DFT results

hydroxylated monoclinic ZrO2(-111), with 4.5 bridging OH per nm², surface Zr atom (bonded to 6 O, and to O of the adsorbate; 1.6 Å below the adsorbate-free surface's top heavy atom) beside the adsorbed product of the step OH* + MeSO3H → O3SMe* + H2O, coverage 0.75 per nm²
functional: PBEsol ΔSCF on r2SCAN+rVV10 geometries
remark: its lab check passed, but had no case like this; the product may have lower forms; less sure for a transition metal in a compound
Zr 3d5/2 binding energy shift relative to the substrate peak: -0.23 eV

silanol-terminated SiO2 (α-cristobalite, (101) face) with 4.9 single ≡Si–OH sites per nm², Zr atom (in C6H18N3Zr; bonded to 3 N, and to 2 O of the surface) of the adsorbed product of the step O-H* + Zr(NMe2)4 → O-Zr(NMe2)3* + HNMe2, at a coverage of 0.61/nm²
functional: HSE06 ΔSCF on r2SCAN+rVV10 geometries
remark: not checked against measurements; the product may have lower forms; less sure for a transition metal in a compound
core-level Zr 3d5/2 binding-energy shift (relative to Zr bonded to 4 N in gaseous Zr(NMe2)4): 0.96 eV